First-principles data

Ba2PN3 (space group P-1), holes by r2SCAN + SOC → thermopower S with 1e+18 carriers/cm³ at 300 K 685 uV/K, thermopower S with 1e+19 carriers/cm³ at 300 K 487 uV/K, thermopower S with 1e+20 carriers/cm³ at 300 K 293 uV/K, thermopower S with 1e+21 carriers/cm³ at 300 K 122 uV/K